Calculated properties

formula & space group & case & method & result \\
\hline
CaLa2Au & Cmcm, orthorhombic & - & r2SCAN & mean atomic volume 32.8 Å³ per atom \\
Ta5Nb2Ni6 & R-3m, rhombohedral & - & r2SCAN & abs. cross section per particle volume (small sphere in water, 400–700 nm) 12 μm²/μm³; abs. cross section per particle volume (small sphere in water, 700–1350 nm) 3.9 μm²/μm³ \\
TlTa3O6(SeO3)2 & P-3m1, trigonal & - & r2SCAN & E_form -2.18 eV per atom \\
AlPSe & P21/m, monoclinic & - & r2SCAN+rVV10 & E_form -0.58 eV per atom \\
Ba2SbO5 & Pnma, orthorhombic & 121Sb Mössbauer effect & r2SCAN & Sb isomer shift relative to InSb 7.81 mm/s; Sb quadrupole coupling constant 5.61 mm/s; principal EFG component V_zz at the Sb site -12.8 ×10²¹ V/m²; Sb quadrupolar asymmetry parameter η_Q 0.22 \\
C12H16N2O4S2 & P21, monoclinic & - & HSE06 & calculated VBM–CBM gap 3.61 eV \\
Hf2NbTe2 & I4/mmm, tetragonal & - & r2SCAN+rVV10 & abs. cross section per particle volume (small sphere in water, 400–700 nm) 11 μm²/μm³; abs. cross section per particle volume (small sphere in water, 700–1350 nm) 8.0 μm²/μm³ \\
β-GaBr2 & - & - & r2SCAN+rVV10 & Ga–Br nearest-neighbor distance 2.34 Å \\